Li₂PdBr₆ in R-3, #148 | LDA | lowest ω_opt(Γ) (< 0 if imaginary) 59.10 cm^-1
AlInSi₂Te₆ in P312, #149 | MACE-MPA-0+D3(BJ) (machine-learned potential) | lowest ω_opt(Γ) (< 0 if imaginary) 46.45 cm^-1
TlSbF₆ in R-3, #148 | PBEsol | lowest ω_opt(Γ) (< 0 if imaginary) 36.78 cm^-1 | relative permittivity ε_r (electronic contribution, averaged over directions) 2.531 | directionally averaged long-wavelength refractive index 1.591 | birefringence (n_e − n_o) 0.024
Ag₃PrBi₂ in P-3m1, #164 | MACE-MPA-0 (machine-learned potential) | lowest ω_opt(Γ) (< 0 if imaginary) 45.95 cm^-1
Si₄Se₅S in C2/m, #12 | MACE-MPA-0 (machine-learned potential) (remark: doubtful: it relaxed to a cell whose proportions differ from the given one's by over 8%) | lowest ω_opt(Γ) (< 0 if imaginary) -135.6 cm^-1
ZrSiTe, sheet | PBEsol | lowest ω_opt(Γ) (< 0 if imaginary) 66.28 cm^-1
AlAu₅P in P4/mmm, #123 | r2SCAN | lowest ω_opt(Γ) (< 0 if imaginary) 31.90 cm^-1
HgZn4S2Se3 in R3m | Stillinger-Weber (force field) | lowest ω_opt(Γ) (< 0 if imaginary) 38.16 cm^-1